PET-OMat-S (machine-learned potential) run on Fe₃CoPt₄Mn₄ (space group Pmm2, No. 25) finished: atomic volume = 13 Å3/atom
PBE run on Si₂GeO₆ (space group C222, No. 21), -3% (100) biaxial strain finished: atomic volume = 14 Å3/atom